First-principles data

Crystal, Symmetry, Functional, Result
CoCuAl, "Pm, #6", SevenNet-l3i5 (machine-learned potential), lowest zone-center optical phonon frequency (negative if imaginary) -100.2 cm⁻¹
ordered Sn₀.₅Ge₀.₂₅Si₀.₂₅O₂, "Pmmm, #47", r2SCAN meta-GGA, a-axis lattice constant 3.001 Å; cell parameter along the b axis 6.451 Å; unit-cell parameter c 6.474 Å; D_calc 6.177 g cm⁻³; ⟨dNN⟩ 1.912 Å; minimum distance from Si to its nearest neighbors 1.876 Å